ordered Ga0.5Al0.5As (Pm, No. 6) / PBEsol (remark: doubtful: it relaxed to a cell whose proportions differ from the given one's by over 8%) / energy relative to the Cm order 0.525 meV/atom
ordered HgS0.5Se0.5 (P3m1, No. 156) / PET-OMat-S (machine-learned potential) / energy relative to the Cm order 1.761 meV/atom
Ge2BiSbTe5 (P1, No. 1), P1 configuration, 56% heteroatomic pairs / PBEsol / energy relative to the Cm order -2.458 meV/atom
Cd2VAsO7 (C2/m, No. 12), C2/m configuration, 100% heteroatomic pairs / PBE (remark: doubtful: it includes the strain energy of another functional's geometry) / energy relative to the Cm order -0.606 meV/atom
ordered Sc0.5Al0.5N (C2/m, No. 12) / LDA (remark: doubtful: it includes the strain energy of another functional's geometry) / energy relative to the Cm order -17.51 meV/atom
ordered AlP0.5As0.5 (R3m, No. 160) / HSEsol (remark: doubtful: it includes the strain energy of another functional's geometry) / energy relative to the Cm order 3.722 meV/atom
ordered Mg0.5Zn0.5O (Pmc2_1, No. 26) / PBEsol+D3(BJ) / energy relative to the Cm order -1.684 meV/atom
Sc2GeSiO7 (C2/m), C2/m order with 100% unlike pairs / LDA (remark: doubtful: it includes the strain energy of another functional's geometry) / energy relative to the Cm order 1.266 meV/atom
CrMoN2 (P-3m1, No. 164), P-3m1 configuration, 62% heteroatomic pairs / WC (remark: doubtful: it includes the strain energy of another functional's geometry) / energy relative to the Cm order 1.001 meV/atom
MgCdZn2O4 (P1, No. 1), P1 configuration, 60% heteroatomic pairs / PBEsol+D3 (remark: doubtful: it includes the strain energy of another functional's geometry) / energy relative to the Cm order -10.20 meV/atom
Cd2SSe (Pmn21) / LDA / energy relative to the Cm order -0.958 meV/atom
ordered ZnTe0.75S0.25 (Cm, No. 8), P1 configuration, 46% heteroatomic pairs / PET-OMAD-S (machine-learned potential) / energy relative to the Cm order -9.386 meV/atom